DFT results

Crystal, Space group, System, Theory, Remark, Isotropic ²⁹Si hyperfine coupling a [MHz], Axial ²⁹Si hyperfine coupling b (A∥ = a + 2b) [MHz]
diamond cubic silicon, "Fd-3m, No. 227", "pair made of vanadium at an interstitial site and Au on a lattice site, charge +1, spin 1/2, about C2v symmetry, nucleus: Si with 4 Si at 2.33 to 2.42 Å and 1 V at 2.47 Å, 2.47 Å from the atom with the most spin, mean of 2 alike", PBEsol on HSE06 geometries, "the ground state is unsure; may be spin-contaminated; rough, as it's sensitive to the k-mesh; the isotropic part lacks core polarization", 8.96, 1.85
4H-silicon carbide, "P6_3mc, No. 186", "Cl–As complex (Cl_C–As_Si), 4H polytype, charge -1, spin 1/2, on the hexagonal site of C and the hexagonal site of Si, about C1 symmetry, nucleus: Si with 4 C at 1.88 to 1.89 Å, 2.66 Å from the atom with the most spin", r²SCAN on HSE06 geometries, the isotropic part lacks core polarization, -13.9, -1.66
β-silicon nitride, "P6_3/m, No. 176", "vacancy–Hf complex (V_N–Hf_Si), charge 0, spin 1/2, on the N site with 3 Si at a mean 1.73 Å, about Cs symmetry, nucleus: Si with 3 N at 1.72 to 1.79 Å, 2.66 Å from the atom with the most spin", HSE06 hybrid DFT, the isotropic part lacks core polarization, -316, -25.1